Computed values

Formula  Case  Method  Remark  Result
GeH(OH)$_2$–SiH$_3$ + H2O (aqueous Ge–Si cleavage, SiGe cluster model)  direct mechanism in pure water, no adduct, 3 extra explicit H2O  ωB97M-V/C-PCM//B3LYP-D4  this method missed its lab check; the change with temperature is unreliable; ωB97M-V's barriers for Ge and SiGe are far above those from measured etch rates  log10 of the Eyring rate per bond in s⁻¹ (80 °C, in pure water) -14.1; log10 of the Eyring rate per bond in s⁻¹ (160 °C, in pure water) -10.7
H$_3$PO$_4$-promoted Si–O hydrolysis in water of Si(CH$_3$)$_2$(OH)-OSiH$_3$ (a cluster model of low-k organosilicate glass)  extra explicit waters: 3, etchant: 1 M, mechanism: associative  ωB97M-V/C-PCM//B3LYP-D4  this method missed its lab check; the change with temperature is unreliable  log10 of the Eyring rate per bond in s⁻¹ (80 °C, 1 mol/L of etchant) -4.7; log10 of the Eyring rate per bond in s⁻¹ (160 °C, 1 mol/L of etchant) -3.5
aqueous cleavage of the Si-O bond of Si(OSi(OH)3)2(OH)-OSi(OH)3 (a cluster model of SiO2) by F⁻  extra explicit waters: 3, etchant: 1 M, mechanism: associative  PBE0-D3(BJ)/SMD//B3LYP-D4  this method missed its lab check; the change with temperature is unreliable  log10 of the Eyring rate per bond in s⁻¹ (80 °C, 1 mol/L of etchant) 2.8
cleavage of the Si–H bond in SiH(SiH$_3$)$_2$-H (Si cluster model) by aqueous OH⁻  extra explicit waters: 6, etchant: 1 M, mechanism: associative  r²SCAN-D4/SMD//B3LYP-D4  this method missed its lab check; the change with temperature is unreliable  log10 of the Eyring rate per bond in s⁻¹ (80 °C, 1 mol/L of etchant) 2.6
aqueous cleavage of the Sn-O bond of Sn(CH3)(OH)2-OSn(OH)2CH3 (a cluster model of a tin-oxo resist) by two HF  3 extra explicit H2O, [preassociated etchant] = 1 M, via initial coordination of the entering group to the metal  ωB97M-V/C-PCM//B3LYP-D4  this method missed its lab check; the change with temperature is unreliable; the metal has fewer neighbors than in many solids, so may react far more easily than its film; the metal may hold too few waters; ωB97M-V's barriers on metals are below measured ones; forms with a further bridge, which can be much lower, were left out  log10 of the Eyring rate per bond in s⁻¹ (80 °C, 1 mol/L of preassociated etchant) 5.9
aqueous reaction in which F⁻ breaks the Ge-Ge bond of the Ge model cluster GeH(OH)$_2$-GeH$_3$  extra explicit waters: 3, etchant: 1 M, mechanism: associative  PBE0-D3(BJ)/SMD//B3LYP-D4  this method missed its lab check; the change with temperature is unreliable; ωB97M-V's barriers for Ge and SiGe are far above those from measured etch rates  log10 of the Eyring rate per bond in s⁻¹ (80 °C, 1 mol/L of etchant) -6.1
aqueous cleavage of the Si-O bond of Si(OH)2-O in the ring Si(OH)2O(Si(OH)2O) (a cluster model of strained SiO2) by HF  extra explicit waters: 3, etchant: 1 M, mechanism: associative  r²SCAN-D4/SMD//B3LYP-D4  this method missed its lab check; the change with temperature is unreliable  log10 of the Eyring rate per bond in s⁻¹ (80 °C, 1 mol/L of etchant) 8.6
the aqueous cleavage of the Si-Br bond of SiH3-Br by HF2⁻  3 further explicit waters, etchant at 1 mol/L, associative path  PBE0-D3(BJ)/SMD//B3LYP-D4  this method missed its lab check; the change with temperature is unreliable; rough, as its top isn't a saddle  log10 of the Eyring rate per bond in s⁻¹ (80 °C, 1 mol/L of etchant) 7.4
Si–O bond cleavage by aqueous F⁻ in SiF$_3$-OGe(OH)$_3$ (a cluster model of SiGe oxide)  extra explicit waters: 3, etchant: 1 M, mechanism: associative  PBE0-D3(BJ)/SMD//B3LYP-D4  this method missed its lab check; the change with temperature is unreliable  log10 of the Eyring rate per bond in s⁻¹ (80 °C, 1 mol/L of etchant) 6.5
the aqueous cleavage of the W-O bond of WO2(OH)-OWO2OH (a cluster model of WO3) by acid hydrolysis with H3O⁺  3 further explicit waters, etchant at 1 mol/L, hydrolysis  PBE0-D3(BJ)/SMD//B3LYP-D4  this method missed its lab check; the change with temperature is unreliable; probably too high, as the hydronium must stay beside the bond; the metal has fewer neighbors than in many solids, so may react far more easily than its film; the metal may hold too few waters; ωB97M-V's barriers on metals are below measured ones; forms with a further bridge, which can be much lower, were left out  log10 of the Eyring rate per bond in s⁻¹ (80 °C, 1 mol/L of etchant) 3.2; log10 of the Eyring rate per bond in s⁻¹ (160 °C, 1 mol/L of etchant) 2.9
aq. HO$_2$⁻ oxidation of GeH(GeH$_3$)$_2$-SiH$_3$ (Ge-Si bond, cluster model for SiGe)  extra explicit H2O: 3, etchant: 1 mol/L, reaction type: multistep oxidation  ωB97M-V/C-PCM//B3LYP-D4  this method missed its lab check; the change with temperature is unreliable; ωB97M-V's barriers for Ge and SiGe are far above those from measured etch rates  log10 of the Eyring rate per bond in s⁻¹ (80 °C, 1 mol/L of etchant) 6.8
hydrolytic cleavage by liquid water of the Si–O bond in Si(NH$_2$)$_3$-OSiH$_3$ (a molecular model of SiO_xN_y)  in neat water with 3 additional explicit waters, associative route  DLPNO-CCSD(T)/CBS//B3LYP-D4 plus ωB97M-V/SMD solvation  this method missed its lab check; the change with temperature is unreliable; probably overstates the barrier, as another protonated group would leave first  log10 of the Eyring rate per bond in s⁻¹ (80 °C, in pure water) -0.3; log10 of the Eyring rate per bond in s⁻¹ (160 °C, in pure water) 0.7
GeH(SiH$_3$)$_2$-GeH$_3$/H2O etch reaction (SiGe cluster model, Ge-Ge bond breaking, aqueous)  direct mechanism in pure water, no adduct, 3 extra explicit H2O  LC-ωPBE-D3(BJ)/SMD//B3LYP-D4  this method missed its lab check; the change with temperature is unreliable; ωB97M-V's barriers for Ge and SiGe are far above those from measured etch rates  log10 of the Eyring rate per bond in s⁻¹ (80 °C, in pure water) -18.7; log10 of the Eyring rate per bond in s⁻¹ (160 °C, in pure water) -14.2
H$_3$O⁺-mediated Si–N hydrolysis in the SiN_x cluster model SiF$_3$-NH$_2$ in aqueous acid  extra explicit waters: 3, etchant: 1 M, mechanism: associative  DLPNO-CCSD(T)/CBS//B3LYP-D4 plus ωB97M-V/SMD solvation  this method missed its lab check; the change with temperature is unreliable; probably too high, as the hydronium must stay beside the bond; ωB97M-V's Si-N barriers are far below those from measured etch rates  log10 of the Eyring rate per bond in s⁻¹ (80 °C, 1 mol/L of etchant) 2.0; log10 of the Eyring rate per bond in s⁻¹ (160 °C, 1 mol/L of etchant) 2.1
cleavage of the Ge-H bond in GeH(GeH$_3$)$_2$-H (Ge cluster model) by aqueous OH⁻  no further explicit waters, etchant at 1 mol/L, direct path with no adduct  LC-ωPBE-D3(BJ)/SMD//B3LYP-D4  this method missed its lab check; the change with temperature is unreliable; rough, as its top isn't a saddle; with so few waters the separated reactants lie too high, so the etchant seems too reactive; ωB97M-V's barriers for Ge and SiGe are far above those from measured etch rates  log10 of the Eyring rate per bond in s⁻¹ (80 °C, 1 mol/L of etchant) -0.6
Al(OH)$_2$(H$_2$O)–OAl(OH)$_2$(H$_2$O) + H2O (aqueous Al–O cleavage, Al$_2$O$_3$ cluster model)  3 extra explicit H2O, pure water, hydrolysis reaction  r²SCAN-D4/SMD//B3LYP-D4  this method missed its lab check; the change with temperature is unreliable; the metal has fewer neighbors than in many solids, so may react far more easily than its film; the metal may hold too few waters; ωB97M-V's barriers on metals are below measured ones; forms with a further bridge, which can be much lower, were left out  log10 of the Eyring rate per bond in s⁻¹ (80 °C, in pure water) 8.0; log10 of the Eyring rate per bond in s⁻¹ (160 °C, in pure water) 8.3